LDA predicts that an ultrathin sheet of NbWS2Te2 [Cm] (1-layer) has a DOS within ~0.2 eV of E_F of 0.689 states/eV per atom.

PBEsol predicts that a film, in (111) orientation, of Fe3Ge (~8 Å thick, outermost Fe replaced by Pt) has a DOS within ~0.2 eV of E_F of 0.669 states/eV per atom, a spin polarization ratio near the Fermi energy of -67.55 % and a largest on-site spin moment of 2.253 μ_B.

PBE+D2 gives delta-Al3Ni2 a DOS within ~0.2 eV of E_F of 0.266 states/eV per atom.

LDA gives the (001) face of B20 NiSi (4.5 Å slab) a DOS within ~0.2 eV of E_F of 0.393 states/eV per atom.

LDA gives the (100) face of costibite CoSbS [Pmn2_1] (9.1 Å slab) a DOS within ~0.2 eV of E_F of 0.723 states/eV per atom.

PBE gives WRu [R-3m] a DOS within ~0.2 eV of E_F of 0.921 states/eV per atom and a mean magnitude of the group velocity on the Fermi surface of 5.685 10⁵ m/s.

RPBE gives the (100) face of TiPtSi2 [Pmn2_1] (8.0 Å slab) a DOS within ~0.2 eV of E_F of 0.473 states/eV per atom.

PBEsol predicts that a film, in (11-20) orientation, of ScBC (film thickness ~7 Å) has a DOS within ~0.2 eV of E_F of 0.438 states/eV per atom.

PBEsol predicts that the (110) face of ordered Hf0.5Zr0.5C [P4/mmm] (9.3 Å slab) has a DOS within ~0.2 eV of E_F of 0.184 states/eV per atom.

PBE+D3(BJ) gives a sheet of HfPtSe2Te2 [Pm] (2 layers) a DOS within ~0.2 eV of E_F of 0.231 states/eV per atom.

PBEsol predicts that the (11-20) surface of ScNbC2 [R-3m] (7.9 Å film) has a DOS within ~0.2 eV of E_F of 0.384 states/eV per atom.

PBE gives ReCoSi2 [P2_1] a DOS within ~0.2 eV of E_F of 0.410 states/eV per atom.